Calculated properties

We ran DFT-PBEsol on ZrNb2MoN4 (space group P-3m1, No. 164) ((11-20) biaxial strain, ε∥ = +2%, ε⊥ = 0) and found that its electronic density of states near the Fermi level (within about 0.2 eV) is 0.376 states/eV per atom and its average in-plane stress (σxx + σyy)/2 (tensile > 0) is 14.41 GPa.